crystal & symmetry & case & theory & result \\
\hline
MgY$_2$HfO$_6$ (magnesium yttrium hafnium oxide) & R-3 & at the lattice parameters of MgLa$_2$HfO$_6$ & DFT (r2SCAN) & avg. NN distance r$_{NN}$ 2.131 Å; Y-site bond length averaged over the 3 nearest neighbours 2.251 Å \\
ordered Ga$_{0.25}$Al$_{0.75}$N & R-3m & uniaxially strained by +1.5% along [1-100], zero transverse strain & DFT (r2SCAN) & avg. NN distance r$_{NN}$ 2.038 Å; shortest Al nearest-neighbour distance 2.027 Å; longest Al bond length in the first coordination shell 2.055 Å \\
ordered Zr$_{0.25}$Ti$_{0.75}$Cu & P4mm & at the lattice parameters of ZrTi$_3$Au$_4$ & DFT (r2SCAN) & avg. NN distance r$_{NN}$ 2.765 Å; Cu-site bond length averaged over the 14 nearest neighbours 2.996 Å \\
GeSiO4 & Cmmm & on the lattice of SnSiO4 & DFT (r2SCAN) & avg. NN distance r$_{NN}$ 1.888 Å; Ge-site bond length averaged over the 6 nearest neighbours 1.971 Å \\